Calculated properties

r2SCAN+rVV10 run on Sr5As2OSe (Cmc21) finished: elastic constant (C44) = 16.4 GPa, elastic constant (C55) = 34.9 GPa, elastic constant (C66) = 30.3 GPa
DFT-r2SCAN run on Au2Cu5Pt2 (C2/m) finished: elastic constant (C44) = 63.8 GPa, elastic constant (C55) = 71.0 GPa, elastic constant (C66) = 79.2 GPa, elastic constant (C15) = 3.6 GPa, elastic constant (C25) = 2.7 GPa, elastic constant (C35) = -0.2 GPa